First-principles data

Pt2Cu3Be12Ge (space group Imm2) / r²SCAN / heat of formation -0.27 eV per atom
AgCuSb₂S₄ (space group Pmc2₁) / r²SCAN+D4 / heat of formation -0.29 eV per atom
Ru3Pt (space group P-6m2) / r²SCAN / heat of formation 0.00 eV per atom
NaGdZn6Ni12O32 (space group Cm) / r²SCAN+U / heat of formation -1.13 eV per atom
TlIn₆O₉F₃ (space group P1) / r²SCAN / heat of formation -1.90 eV per atom
Cu₄Zr₆N₆Se₅ (space group R3̄m) / r²SCAN / heat of formation -1.33 eV per atom
lithium hexafluoroaurate (space group R3̄) / r²SCAN+rVV10 / heat of formation -1.66 eV per atom
InAlO₃ (space group P6₃/mmc) / r²SCANh / heat of formation -2.56 eV per atom
Sr₂Al₂O₅ (space group Ima2) / HSE06 / heat of formation -3.03 eV per atom
CuAl₂TaN₄ (space group P3̄m1) / r²SCAN / heat of formation -1.14 eV per atom
PdPtBi₂ (space group Cmcm) / r²SCAN / heat of formation -0.15 eV per atom
NaCa₄SiS₄ (space group Pban) / r²SCAN / heat of formation -1.96 eV per atom